Computed values

With HSE06 hybrid DFT, we obtain for Hf2Zr6ON (space group Fm-3m) a computed E_gap of 0.00 eV. Calculations on a C54 RuAl2(010) slab (6.0-Å-thick slab) with r2SCAN meta-GGA yield an average nearest-neighbour interatomic distance of 2.555 Å, a film thickness (nucleus to nucleus) of 5.103 Å and a minimum nearest-neighbour distance of 2.548 Å. Calculations on S substituting for N in Ti4MoC4N (space group R-3m) (1 in 4) with HSE06 hybrid DFT yield a N(E) within ~0.4 eV of EF of 0.285 states/eV per atom. Calculations on a neutral Pt vacancy in 1T-PtSe2 (space group P-3m1) (27-atom cell) with r2SCAN+D3(BJ) (remark: doubtful: the cell, or its vacuum, may be too small for this result) yield a N(E) within ~0.4 eV of EF of 0.235 states/eV per atom. Calculations on a substitutional Sc impurity at the Zr site in YZr2N3 (space group P-3m1, no. 164) (1 out of 8) with r2SCAN meta-GGA yield a lattice parameter a of 3.294 Å, a lattice constant c of 8.124 Å, an average of the 6 shortest interatomic distances from the doping site of 2.297 Å and a volumetric strain based on volume per atom of -0.415 %. Calculations on Ba6GaBiSb (space group P-6, no. 174) with DFT (PBEsol) yield an E_form of -0.65 eV per atom. With N12, we obtain for NiIn6Bi2 (space group P-62m, no. 189) (remark: doubtful) a N(E) within ~0.2 eV of EF of 0.423 states/eV per atom. With r2SCAN meta-GGA, we obtain for a Ba3Pd7In2(100) slab (space group C2/m, no. 12) (9.4-Å-thick slab) an average nearest-neighbour interatomic distance of 2.831 Å, a film thickness (nucleus to nucleus) of 8.416 Å and a minimum nearest-neighbour distance of 2.670 Å. With HSE03, we obtain for VMoNi14 (space group Imm2, no. 44) a computed E_gap of 0.00 eV. Calculations on a TlCdSbCl6(11-20) slab (space group P312, no. 149) (6.8-Å-thick slab) with DFT (PBEsol) yield an ionization potential (IP) of 7.02 eV. Calculations on WGe2 (space group I4/mmm, no. 139) with r2SCAN+SOC yield a N(E) within ~0.4 eV of EF of 0.231 states/eV per atom. Calculations on ScRh3B4 (space group P6_3/m, no. 176) with MS0 yield a N(E) within ~0.4 eV of EF of 0.173 states/eV per atom. With r2SCAN meta-GGA, we obtain for Si substituting for Ga in In5Ga3As8 (space group R3) (1 in 6) a lattice parameter a of 10.31 Å, a lattice constant c of 12.57 Å, an average of the 4 shortest interatomic distances from the doping site of 2.483 Å and a volumetric strain based on volume per atom of -0.079 %. With r2SCAN meta-GGA, we obtain for a Ta3Ru4Al(110) slab (space group P4/mmm, no. 123) (6.5-Å-thick slab) a N(E) within ~0.2 eV of EF of 0.680 states/eV per atom. With PET-OMat-S (machine-learned potential), we obtain for a substitutional Sr impurity at the Ta site in L12 TaRh3 (space group Pm-3m, no. 221) (1 out of 8) an energy of substitution of 3.24 eV. With DFT (PBEsol), we obtain for SrPdZnGe2 (space group I-4m2, no. 119) a N(E) within ~0.4 eV of EF of 0.334 states/eV per atom.